Computed values

| Compound | Symmetry | Method | Formation energy [eV/atom] |
|---|---|---|---|
| IrRhZnGa | F-43m | optB86b-vdW | -0.5 |